Computed values

| Crystal | Symmetry | System | Method | Shortest distance from Fe to the nearest Fe [Å] | Shortest distance from Fe to the nearest Si [Å] | Shortest distance from Si to the nearest Si [Å] |
|---|---|---|---|---|---|---|
| tetragonal FeSi2 (iron silicide) | P4/mmm | Fe randomly substituted for Si, defect site fraction 6.2/100 overall, 9% on Si sites, spin-polarized with FM initial guess | GGA-PBEsol | 2.34 | 2.24 | 2.31 |